| Crystal | Symmetry | Case | Functional | Remark | Mean bond length between the Rb site and its 6 nearest neighbours [Å] |
|---|---|---|---|---|---|
| TaRbI6 | C2/m | - | HSE06+D3 | - | 3.949 |
| Rb6H4ClF | C2/m | - | HSE | - | 3.050 |
| RbCl3 | R-3m | on the lattice of KCl3 | GGA-PBEsol | doubtful | 3.158 |